DFT results

- BiMnBr<sub>5</sub> (bismuth manganese bromide) (No. 15): r²SCAN+U+rVV10 shifted to the HSE06 gap computed absorption onset energy minus bandgap 0.00 eV, direct-transition absorption onset at α = 10 × 10⁴ cm⁻¹ 2.79 eV, α at 589 nm (direct transitions only) 0.00 per μm, limiting efficiency of a 0.5-micrometre-thick solar cell based on the direct absorption spectrum 9.9 %
- CsRb<sub>2</sub>CuCl<sub>5</sub> (cesium rubidium copper chloride) (No. 72): r²SCAN+rVV10 magnetic moment per atom 0.11 Bohr magnetons per atom